Computed values

formula & case & functional & isotropic ¹¹B hyperfine coupling constant [MHz] & b(¹¹B) (A∥ = a + 2b) [MHz] & ¹¹B quadrupolar coupling constant C$_{Q}$ [MHz] & N↑ − N↓ in the atom's Voronoi cell [electrons] \\
\hline
hexagonal boron nitride & boron-aluminum pair (BN–AlB), at the measured lattice, charge -1, spin 1/2, about Cs symmetry, nucleus: B with 3 B at 1.62 to 1.82 Å and 1 Al at 1.91 Å, part of the defect and with the most spin & DD-PBE0 on HSE06 geometries & 161 & 32.2 & 2.72 & 0.515 \\